Mg3ZnC4N8 [R-3m]
functional: mBJ
remark: doubtful
hole effective mass (harmonic mean over directions): 1.076 m0

Mo2S3Te [No. 12], atomically thin sheet, 1 layer
functional: rVV10
hole effective mass (harmonic mean over directions): 4.156 m0